Simulation summary

InAl4As2Sb3 (space group Cm), (010) surface, 4.3 Å film
functional: DFT (PBEsol)
ionization potential: 5.2 eV

Ag2CdGeSeTe3 (space group Cm), (010) slab, 13.3-Å-thick slab
functional: DFT (PBEsol)
ionization potential: 5.1 eV

Bi3S6Sb, (110) thin film, around 8 Å in thickness, indices relative to the ordered structure's axes, outermost S exchanged for Se
functional: HSE06 hybrid DFT
ionization potential: 5.5 eV

RbScHgBr6 (space group P312), (11-20) surface, 14.1 Å film
functional: r2SCAN meta-GGA
ionization potential: 7.2 eV

gadolinium sulfide (GdS2) (space group P2_1/c), (001) slab, 3.9-Å-thick slab
functional: HISS
ionization potential: 7.2 eV

HfSe4Te (space group P2/m), isolated sheet, 4-layer stack
functional: DFT-LDA
ionization potential: 5.8 eV

alpha-quartz SiO2 (space group P3221), (0001) surface, 9.1 Å film
functional: PBEsol+D3(BJ)
ionization potential: 8.4 eV
experiment: SiO2 (amorphous): ionisation energy 9.4 eV

CLaO (space group C2/m), (010) slab, 7.9-Å-thick slab
functional: HSE06+D3(BJ)
ionization potential: 5.4 eV

magnesium silver aluminum sulfide (Mg2AgAlS4) (space group I-42m), (100) slab, 11.3-Å-thick slab
functional: DFT (PBEsol)
ionization potential: 6.3 eV

AlNaP2Se6, isolated sheet
functional: r2SCAN meta-GGA
ionization potential: 6.4 eV

GeSSe9Sn4 (space group Cm), isolated sheet, 2-layer stack
functional: rVV10
remark: doubtful
ionization potential: 6.0 eV

barium calcium zinc arsenide (BaCaZnAs2) (space group Cmc2_1), (110) slab, 12.5-Å-thick slab
functional: r2SCAN meta-GGA
ionization potential: 2.9 eV

vanadium tin sulfide (VSnS4) (space group Pmn2_1), isolated sheet, 1L nanosheet
functional: r2SCAN+rVV10
remark: doubtful
ionization potential: 6.2 eV

rubidium molybdenum selenide (RbMo3Se3) (space group P6_3/m), (0001) slab, 8.9-Å-thick slab
functional: HLE16
ionization potential: 5.2 eV

GeO2 (space group Pna21), (010) surface, 10.8 Å film
functional: r2SCAN+rVV10
ionization potential: 8.1 eV

silver manganese fluoride (Ag3MnF7) (space group Cm), (010) slab, 7.1-Å-thick slab
functional: HSE06 hybrid DFT
remark: doubtful: this k-mesh is coarse for a metal
ionization potential: 7.8 eV

AlAs3Ga3Sb (space group R3m), (11-20) slab, 4.1-Å-thick slab
functional: HSE06 hybrid DFT
ionization potential: 5.6 eV

Ag2BrI (space group P63mc), sheet, 1 layer
functional: DFT-LDA
remark: doubtful
ionization potential: 6.2 eV

yttrium scandium nitride (YSc4N5) (space group I4/m), (100) slab, 14.4-Å-thick slab
functional: DFT (PBEsol)
ionization potential: 3.5 eV

Cl3FRb2V (space group Immm), (100) slab, 10.5-Å-thick slab
functional: HSE06 hybrid DFT
remark: not the ground state
ionization potential: 4.0 eV

In2GaP2Sb (space group I-4m2), (100) surface, 8.4 Å film
functional: HSE06 hybrid DFT
ionization potential: 4.9 eV

copper iridium sulfide (CuIrS2) (space group R-3m), (11-20) slab, 7.1-Å-thick slab
functional: r2SCAN meta-GGA
ionization potential: 5.3 eV

rubidium silver chloride (RbAg2Cl3), (010) thin film, around 8 Å in thickness, indices relative to the ordered structure's axes, outermost Ag exchanged for Au
functional: SCAN+rVV10
ionization potential: 5.3 eV

UCdO4 (space group Cmmm), (010) surface, 10.6 Å film
functional: HSE06 hybrid DFT
ionization potential: 7.7 eV

YBiV2O8 (space group I-4m2), (100) surface, 7.2 Å film
functional: r2SCAN meta-GGA
ionization potential: 7.5 eV

At4Ba4Pb (space group C2/m), (001) slab, 10.6-Å-thick slab
functional: DFT (PBEsol)
ionization potential: 3.2 eV

CdHg4Se2Te3 (space group R3m), (11-20) slab, 9.0-Å-thick slab
functional: HSE06 hybrid DFT
remark: doubtful: the cells may differ in a second way, such as a distortion that only some of them made, so their differences needn't come from the stated change
ionization potential: 5.6 eV

SrAg2S2 (space group P-3m1), (0001) surface, 6.9 Å film
functional: HSE06 hybrid DFT
ionization potential: 5.0 eV

Sr2LuNbO6 (space group P21/c), (010) surface, 11.6 Å film
functional: HISS
ionization potential: 7.1 eV

Ga4O8Si (space group C2/m), (001) slab, 15.1-Å-thick slab
functional: HSE06 hybrid DFT
ionization potential: 7.7 eV

B3P2As (space group P3m1), (11-20) surface, 9.8 Å film
functional: r2SCAN meta-GGA
ionization potential: 5.6 eV

CdK2SiTe4 (space group I-42m), (100) slab, 12.7-Å-thick slab
functional: EV93
ionization potential: 5.0 eV